Calculations on the reaction O-H* + HfCp2Cl2 → O-Hf(C5H5)Cl2* + CpH (HfCp2Cl2 = dichlorobis(cyclopentadienyl)hafnium) on amorphous SiO2 with 4.1 OH/nm² (1.45 nm² supercell, gas pressure 10 Pa) with transition-state theory on ωB97M-V//r2SCAN+rVV10 (remark: r2SCAN+rVV10 missed its lab check on sticking probabilities; a higher saddle may lie on the way; one patch of a glass that a learned potential made; the adsorbed and transition states count from slightly different forms of the surface; the slab has a lower form; with estimated vibrations) yield a log10 of the forward rate constant from the adsorbed state (s⁻¹) at 250 °C of -2.6.

Calculations on the reaction Mo(CO)6 → MoC6O6(NH2)* (in which the surface's Si-N bond parts, with what it took from the surface in brackets) at a full inhibitor layer of acetic acid (bound by AcOH + NH2* → C2H3O2* + NH3; 4.3 per nm²), less one molecule per cell, on amorphous Si3N4 with 4.3 NH2 and 4.3 NH per nm² (1.16 nm² cell, gas at 10 Pa) with transition-state theory on optB88-vdW//r2SCAN+rVV10 (remark: not checked against measurements; its edge-sharing tetrahedra may be unusually reactive; one patch of a glass that a learned potential made; the slab has a lower form; with estimated vibrations) yield a log10 of the forward rate constant from the adsorbed state (s⁻¹) at 250 °C of -3.6.

Calculations on the reaction O-H* + Mo(PhEt)2 → O-Mo(PhEt)(PhEt·H)* (Mo(PhEt)2 = bis(ethylbenzene)molybdenum) at a full inhibitor layer of acetic acid (bound by AcOH + OH* → C2H3O2* + H2O; 5.4 per nm²), less one molecule per cell, on amorphous Al2O3 with 7.2 OH per nm² (1.11 nm² cell, gas at 10 Pa) with transition-state theory on HSE06-D3(BJ)//r2SCAN+rVV10 (remark: not checked against measurements; a surface atom is drawn up, over an unknown barrier; an unconfirmed saddle; one patch of a glass that a learned potential made; the reference layer relaxed to a lower form; the slab has a lower form; with estimated vibrations) yield a log10 of the forward rate constant from the adsorbed state (s⁻¹) at 250 °C of -16.2.

With transition-state theory on ωB97M-V//r2SCAN+rVV10, we obtain for the reaction [C11H19O2]* + Hf(NMe2)4 → NMe2* + [C11H19O2]Hf(NMe2)3* (Hf(NMe2)4 = tetrakis(dimethylamido)hafnium) at a full inhibitor layer of 2,2,6,6-tetramethyl-3,5-heptanedione (enol) (bound by Hthd + OH* → C11H19O2* + H2O; 1.7 per nm²), less one molecule per cell, on amorphous HfO2 with 6.7 OH per nm² (1.19 nm² cell, gas at 10 Pa) (remark: not checked against measurements; from a constrained structure, not a true saddle; one patch of a glass that a learned potential made; the constraint may raise the top; the top lies beyond the product, and no barrier on the way was located; with estimated vibrations) a log10 of the forward rate constant from the adsorbed state (s⁻¹) at 250 °C of -7.2.